Crystal & Case & Method & Remark & Result \\
\hline
bare (0001) face of ruthenium & reaction [C4H9S]* + Ru(acac)2(CO)2 → [C4H9S]Ru(acac)2(CO)* + CO (Ru(acac)2(CO)2 = bis(acetylacetonato)dicarbonylruthenium) at a full inhibitor layer of butanethiol (bound by BuSH → C4H9S* + ½ H2; 5.7 per nm²), less one molecule per cell,, cell footprint 1.57 nm², gas pressure set to 10 Pa & transition-state theory on optB88-vdW//r2SCAN+rVV10 & not checked against measurements; from a constrained structure, not a true saddle; with estimated vibrations & log k (base 10, k in s⁻¹) for the surface reaction from the adsorbed state at 250 °C -33.4 \\
hydroxylated monoclinic HfO$_{2}$($\bar{1}$11) surface with 2.3 terminal and 2.3 bridging OH groups per nm² & reaction C4H9S* + H* → BuSH at a full inhibitor layer of butanethiol (bound by BuSH + OH* → C4H9S* + H2O; 3.8 per nm²), 1.31 nm² of surface per supercell & transition-state theory on rev-vdW-DF2//r2SCAN+rVV10 & r2SCAN+rVV10 missed its lab check on layers' densities and losses; the saddle may be that of another motion & Arrhenius activation energy in the forward direction at 250 °C 0.74 eV; log10 k$_{fwd}$ (k$_{fwd}$ in s⁻¹) at 250 °C 6.0; common logarithm of the rate coefficient for the reverse process (per second) at 250 °C 10.6 \\
bare (111) face of copper & reaction [C5H4N]* + HfCp2Me2 → Me* + [C5H4N]Hf(C5H5)2Me* (HfCp2Me2 = bis(cyclopentadienyl)dimethylhafnium) at a full inhibitor layer of pyridine (bound by pyridine → C5H4N* + ½ H2; 4.7 per nm²), less one molecule per cell,, 1.48 nm² of surface per supercell & r2SCAN+rVV10 & an unconfirmed saddle & Bader net atomic charge of the reacting Cu at the saddle point 0.08 e; Bader net atomic charge of the reacting N at the saddle point -1.33 e; Bader net atomic charge of the reacting Hf at the saddle point 2.19 e; Bader net atomic charge of the reacting C at the saddle point -0.46 e \\
methylated a-SiO$_{2}$ (SiOCH model) with 2.8 Si-CH$_{3}$ and 1.4 OH per nm² & dicarbonyl(cyclopentadienyl)cobalt adsorbed on a full inhibitor layer of acetic acid (bound by AcOH + OH* → C2H3O2* + H2O; 0.7 per nm²), 1.45 nm² of surface per supercell & rev-vdW-DF2//r2SCAN+rVV10 & not checked against measurements; one patch of a glass that a learned potential made; the slab may have a lower form & non-dissociative adsorption energy (negative if bound) -0.59 eV \\